{"formula": "Pd_4 on NH-terminated TiN(111), NH filling every site of the next N layer", "case": "lowest-energy structure found, unreacted with the surface", "xc": "r2SCAN+rVV10", "remark": "this method missed its lab check; this method wrongly makes the bulk metal magnetic; an idealized termination", "formation energy per metal atom (reference: bulk metal) [eV]": 2.02}
{"formula": "clean Si(001)-(2×1) with rebonded SB steps", "case": "reaction GeCl2(g) → GeCl2* (addition to dangling bonds; the Ge atom bridges the two sites) at two neighbouring rebonded atoms at a step's foot (bare Si and bare Si), lateral cell area of 4.73 nm²", "xc": "r2SCAN+rVV10", "remark": "this method missed its lab check on barriers; no saddle was found; the steps were kept buckled, though a level form with spins is lower in some methods", "activation barrier relative to the start of the reaction pathway [eV]": 0.00}
{"formula": "gas-phase reaction ZrF4(NMe3) → ZrF4 + NMe3", "xc": "a collision-limit estimate on PBE0-D3(BJ)", "remark": "not checked against measurements", "log10 of an upper bound on the high-pressure rate constant in s⁻¹ at 200 °C": 7.1, "log10 of an upper bound on the high-pressure rate constant in s⁻¹ at 300 °C": 9.0, "log10 of an upper bound on the high-pressure rate constant in s⁻¹ at 400 °C": 10.4}
{"formula": "CrB-type ZrAl", "sg": "Cmcm", "case": "r2SCAN structure, axes a < c < b", "xc": "HSE06 + Boltzmann transport with a constant mean free path", "remark": "the same calculation in r2SCAN missed its lab check; so anisotropic that a polycrystal's value can lie far from the mean", "Hall carrier concentration n_H at 295 K (from the magnitude of the mean R_H) [×10²² cm⁻³]": 1.26, "Hall mobility at 295 K divided by the mean free path in nm [cm² V⁻¹ s⁻¹]": 3.74}
{"formula": "OSG network (SiCOH) of composition Si₂₂C₂₂O₃₃H₆₆ with as many CH3 groups as silicon atoms", "case": "one H2 molecule", "xc": "transition-state theory on rev-vdW-DF2 on r2SCAN+rVV10 geometries", "remark": "not checked against measurements; the glass is a bond-switching model; uncertain by an order of magnitude or more; a real film may be far more permeable", "5-cell median of log₁₀ permeability at 25 °C in the dilute limit, with permeability in mol·m/(m²·s·Pa)": -15.8, "5-cell median of log₁₀ permeability at 200 °C in the dilute limit, with permeability in mol·m/(m²·s·Pa)": -14.6, "5-cell median of log₁₀ permeability at 400 °C in the dilute limit, with permeability in mol·m/(m²·s·Pa)": -13.9}
{"formula": "a 4-layer stack of WSe2 in AbA BcB CbC AcA stacking", "case": "sites lettered from the bottom, anions in capitals", "xc": "rev-vdW-DF2 with spin-orbit coupling", "remark": "not checked against measurements", "calculated VBM–CBM gap [eV]": 0.98}
{"formula": "gallium-doped In₂O₃ (Ia-3) containing 4.8×10²⁰ cm⁻³ of substitutional Ga_In (1.56% of that sublattice)", "case": "neutral dopants periodically arranged on sites of symmetry -3 with 6-fold oxygen coordination, undoped lattice constants from r2SCAN, SOC omitted", "xc": "TASK on r2SCAN geometries", "remark": "the same calculation in HSE06 missed its lab check; another form is close in energy, and other methods may prefer it", "calculated doping-induced change in the separation of the host-like conduction and valence band edges [eV]": -0.014}
{"formula": "bare (111) face of platinum", "case": "inhibitor layer of acetic acid (bound by AcOH → C2H3O2* + ½ H2), slab cell with a surface area of 1.67 nm²", "xc": "optB88-vdW//r2SCAN+rVV10", "remark": "r2SCAN+rVV10 missed its lab check on layers' densities and losses", "saturation coverage θ_sat (filled until no sites remain or further molecules gain over 0.5 eV less than the first) [molecules per nm²]": 7.2}